Computed values

1. zinc-blende SiGe [F-43m], interstitial Cr, an ordered alloy, charge +1, spin 5/2, about Td symmetry, nucleus: Si with 4 Ge at 2.40 Å, 6.07 Å from the atom with the most spin, mean of 12 alike: DD-PBE0 on HSE06 geometries Voronoi spin population of the atom 0.006 electrons
2. mono-Cl-terminated Si(100)-(2×1) (one Cl bonded to each dimer atom), etch step Cl(g) → Cl (on its neighbour Si), with the surface's Si-Si parted (the first reaction of Cl• near the Si-Si dimer bond of (*O)(*Si)(*SiCl)SiCl; O inserted in one of its back bonds), 1.18 nm² surface cell: r²SCAN+rVV10 (remark: without the halogen atom's spin-orbit coupling) ΔE_ZPE for the reaction, from isolated reactants to product 0.02 eV
3. reaction Rh(acac)(cod)* → Rh(CH3C(O)CHC(CH2)O)(cod)* + H* on Rh(211) precovered with 7.9 NH per nm², 1.78 nm² cell, acac: acetylacetonate, cod: 1,5-cyclooctadiene: r²SCAN+rVV10//rev-vdW-DF2 (remark: the same calculation in rev-vdW-DF2 missed its lab check on clean surfaces' barriers; the slab's lower magnetic state isn't used) energy barrier for the surface reaction from the adsorbed initial state 1.11 eV
4. the reaction NiO(tmeda)* → NiO* + tmeda* on Ni(111), tmeda: tetramethylethylenediamine: harmonic transition-state theory on RPBE//rev-vdW-DF2 (remark: the saddle has no imaginary mode on a rigid slab; DFT didn't follow the whole path) log10 of the forward rate constant in s⁻¹ at 200 °C -4.5, log10 of the forward rate constant in s⁻¹ at 300 °C -1.4, log10 of the forward rate constant in s⁻¹ at 400 °C 0.8, log10 of the reverse reaction rate per site in s⁻¹ at unit coverages and 300 °C 12.8
5. cubic Dy2O3, interstitial nickel atom (Ni_i): DD-RSH-CAM (remark: a lower state may be missing; less sure for a partly filled d or f shell; the carriers may be the host's own; a charge may not be stable; the host's gap may be too wide; this method missed its lab check) transition level (4+/2+) above Ev 0.46 eV, transition level (4+/2+) below Ec 6.26 eV
6. vapor-phase conversion of WH(CH3)5 and AlH3 into WH2(CH3)4 and AlH2(CH3) by exchange of ligands: PBE0-D3(BJ)//ωB97X-D3(BJ) (remark: not checked against measurements) molar reaction enthalpy ΔrH at T = 298 K -55.6 kJ mol⁻¹
7. O vacancy plus N close to the interface between amorphous SiO2 and β-phase Ga2O3(-201), β-Ga2O3, 1.0 Å from interface 1: HISS (remark: one site in one model; not checked against measurements) energy required to remove the N atom to a free neutral atom at fixed defect charge 0 6.02 eV, binding energy (positive if bound) relative to a free N atom (Fermi level at mid-gap of β-Ga2O3) 2.78 eV, binding energy (positive if bound) relative to a free N atom (Fermi level at the CBM of β-Ga2O3) 9.00 eV
8. clean alpha-Al2O3 (1-102), ordered monolayer of the phosphonic acid C6H7O3P (R-PO(OH)2 → RPO3H* + H*, R = phenyl, H* on a surface anion), packing density 4.11 molecules/nm², 2 per supercell: rev-vdW-DF2 (remark: this kind of calculation missed its lab check; protons moved, so the layer isn't quite the equation's product) SAM thickness (uncoated surface's top atom to molecules' top atom, H atoms excluded) 6.3 Å